First-principles data

Within transition-state theory on HSE06-D3(BJ)//r2SCAN+rVV10, the etch step (*O)2SiF2 + HF(g) + MeOH(g) → (*O)SiF3 + *OH + CH3OH(g) (HF breaking the Si-O back bond, with MeOH as the proton's relay; once the site has reacted with 1 HF) on amorphous SiO₂ with a surface OH density of 4.1 nm⁻² (Si site, starting coordination 2 F (1.57, 1.58 Å) + 2 O (1.60, 1.61 Å), rupture of the 1.61 Å bond, lateral cell area 1.45 nm²) (remark: r2SCAN+rVV10 missed its lab check on barriers; a higher saddle may lie on the way; one patch of a glass that a learned potential made; one site of one small amorphous model; the products lie above the transition state; the surface is metastable, as it has a lower form) is found to have a log10(k/s⁻¹) for barrier crossing from the adsorbed state at 25 °C of 1.3, a log10(k/s⁻¹) for barrier crossing from the adsorbed state at 250 °C of 5.7 and a log10(k/s⁻¹) for barrier crossing from the adsorbed state at 600 °C of 8.0.
Within HSE, a pair made of substitutional C and Cr at an interstitial site in diamond cubic silicon (charge 0, spin 2, about Cs symmetry, nucleus: Si with 1 C at 1.94 Å, 3 Si at 2.33 to 2.48 Å and 1 Cr at 2.56 Å, 2.56 Å from the atom with the most spin, mean of 2 alike) is found to have a Voronoi spin population of the atom of 0.034 electrons, an integrated s spin density inside the atomic PAW sphere of -0.002 electrons and an atomic d spin population ρ_d (PAW sphere) of 0.007 electrons.
Mo(N(CH₃)₂)(NH₂)* dissociation to Mo(NH₂)* + N(CH₃)₂* on β-Mo₂N(001) (Mo/N-terminated) was studied in rev-vdW-DF2 (remark: the saddle has no imaginary mode on a rigid slab; an earlier saddle may be higher), where its molybdenum-carbon distance in the activated complex (bond being broken) equals 2.82 angstrom, its net Bader charge of the adsorbate at the transition state equals -0.65 e and its ZPE correction to E_a,fwd equals -0.06 eV.
Within RPBE ΔSCF on r2SCAN+rVV10 geometries, an Al atom (in CH3AlCl; bonded to C and Cl, and to 2 O of the surface) of reacted AlMe2Cl (split into CH3AlCl (on Mo and O) and CH3 (on Mo)) on Mo(110) with half a monolayer of O adsorbed at three-fold hollows in a (2×1) pattern (adsorption density 0.89 nm⁻²) (remark: its lab check passed, but had no case like this; its calibration, in a metal, may not carry over; other products may be lower) is found to have an E_B(Al 2p3/2) (E_F = 0, calibrated to one experimental line) of 74.26 eV.